DFT results

Na₃Ca₂PuO₆ (space group C2/m) by r²SCAN+U → magnetic moment on the plutonium atom 2.79 Bohr magnetons